Simulation summary

Al3InAsPSb2 (space group Cm) by LAK (remark: doubtful: it includes the strain energy of another functional's geometry) => energy of mixing from InAl3As2Sb2 and InAl3P2Sb2 in the Cm structure 9.648 meV/atom